Calculated properties

BiSbTe3, nanosheet, under an in-plane biaxial strain of +0.5%
functional: PET-MAD-S 1.6 (machine-learned potential)
lowest optical phonon at the zone centre (negative if imaginary): 40.03 cm⁻¹

PdAu (Imma)
functional: EAM (force field)
energy relative to the R-3m order: -5.213 meV/atom